DFT results

r2SCAN+rVV10 predicts that BaCuP [Cmcm] has a mean Bader effective charge Q_B of Ba of 1.38 e, a mean Bader effective charge Q_B of Cu of -0.08 e and a mean Bader effective charge Q_B of P of -1.30 e.

DFT (r2SCAN) gives MgTiAl2 [P4/mmm] a Ti 3d partial density of states at the Fermi level per eV per Ti atom of 0.68 and an Al 3p partial density of states at the Fermi level per eV per Al atom of 0.10.